{"formula": "CmFe₂AsN", "sg": "Cmcm, no. 63", "xc": "r²SCAN", "atomic volume [Å³/atom]": 15}
{"formula": "K2HgPb4", "sg": "I-42m", "xc": "r²SCAN+rVV10", "atomic volume [Å³/atom]": 38}